Q: What does transition-state theory on r2SCAN+rVV10 give for one HCl molecule in standard-density a-SiO2 network prepared by the bond-switch technique (at one cell's bottleneck, in a ring of 7 Si and 7 O atoms, centred 2.13 Å from the nearest atom of the undisturbed glass, closest contact H to O 1.65 Å) (remark: not checked against measurements; the glass is a bond-switching model; may hold only below about 10^5 Pa; uncertain by an order of magnitude or more; a real film may be far more permeable)?
A: The log10 permeability coefficient (mol m⁻¹ s⁻¹ Pa⁻¹) for that cell at 25 °C, dilute gas is -40.2.

Q: What does transition-state theory on rev-vdW-DF2 on r2SCAN+rVV10 geometries give for one Ne atom in glassy La2Si2O7 (remark: not checked against measurements; a learned potential made the glass; uncertain by an order of magnitude or more; a real film may be far more permeable; in some cells the energy may include a settling of the glass, or the top is approximate, as no saddle converged, or the gas only turns or shifts at the saddle)?
A: The log10 P (P in mol m⁻¹ s⁻¹ Pa⁻¹, dilute gas, 25 °C, median of 5 cells) is -40.6, the log10 P (P in mol m⁻¹ s⁻¹ Pa⁻¹, dilute gas, 200 °C, median of 5 cells) is -30.8, the log10 P (P in mol m⁻¹ s⁻¹ Pa⁻¹, dilute gas, 400 °C, median of 5 cells) is -25.8 and the log10 P (P in mol m⁻¹ s⁻¹ Pa⁻¹, dilute gas, 900 °C, median of 5 cells) is -20.7.

Q: What does transition-state theory on r2SCAN+rVV10 give for one triplet O2 molecule in glassy Ga2O3 (at one cell's bottleneck, in a ring of 5 Ga and 5 O atoms, centred 1.66 Å from the nearest atom of the undisturbed glass, closest contact O to Ga 2.28 Å) (remark: not checked against measurements; a learned potential made the glass; bonds of the glass change; the search can miss sites where the gas takes an electron or reacts; a lower path may be missing; uncertain by an order of magnitude or more; a real film may be far more permeable)?
A: The log10 permeability coefficient (mol m⁻¹ s⁻¹ Pa⁻¹) for that cell at 25 °C, dilute gas is -66.0, the log10 permeability coefficient (mol m⁻¹ s⁻¹ Pa⁻¹) for that cell at 200 °C, dilute gas is -47.4 and the log10 permeability coefficient (mol m⁻¹ s⁻¹ Pa⁻¹) for that cell at 400 °C, dilute gas is -37.9.

Task: estimate the transition-state theory on r2SCAN+rVV10 result for one triplet O2 molecule in glassy TiSi2O6 (remark: not checked against measurements; a learned potential made the glass; the search can miss sites where the gas takes an electron or reacts; uncertain by an order of magnitude or more; a real film may be far more permeable).
Answer: log10 P (P in mol m⁻¹ s⁻¹ Pa⁻¹, dilute gas, 25 °C, median of 5 cells) -27.8, log10 P (P in mol m⁻¹ s⁻¹ Pa⁻¹, dilute gas, 200 °C, median of 5 cells) -23.2, log10 P (P in mol m⁻¹ s⁻¹ Pa⁻¹, dilute gas, 400 °C, median of 5 cells) -20.8 and log10 P (P in mol m⁻¹ s⁻¹ Pa⁻¹, dilute gas, 900 °C, median of 5 cells) -18.3